SO2 on an otherwise clean Ir(111) surface, adsorbed as the whole molecule, 0.98 per square nanometre
functional: vdW-DF2
shortest bond from adsorbate S to surface Ir: 2.37 Å